Simulation summary

We ran HSE06 on r2SCAN+rVV10 geometries on rock salt Al0.67Sc0.33N with Zn on 4.17% of the cation sites and O on 4.17% of the anion sites (stress-free, one quasi-random Al30Sc16Zn2N46O2 cell) (remark: not checked against measurements) and found that its valence band offset relative to the wurtzite phase (anion-aligned) is 0.88 eV and its CBO with respect to the wurtzite phase (anion-aligned, positive if higher than in wurtzite) is -0.75 eV.

We ran HSE06 on r2SCAN+rVV10 geometries on Fe-substituted GaN in the rocksalt structure (Fe cation-site fraction 4.17%) (zero pressure, one Ga46Fe2N48 SQS) (remark: not checked against measurements) and found that its valence band offset relative to the wurtzite phase (anion-aligned) is 0.25 eV and its CBO with respect to the wurtzite phase (anion-aligned, positive if higher than in wurtzite) is -1.12 eV.

When rock salt Al0.75Sc0.25N with Ca on 8.33% of the cation sites and Hf on 8.33% of the cation sites (stress-free, one quasi-random Al28Sc12Hf4Ca4N48 cell) is calculated with HSE06 on r2SCAN+rVV10 geometries (remark: not checked against measurements), the valence band offset relative to the wurtzite phase (anion-aligned) is 0.74 eV and the CBO with respect to the wurtzite phase (anion-aligned, positive if higher than in wurtzite) is -0.78 eV.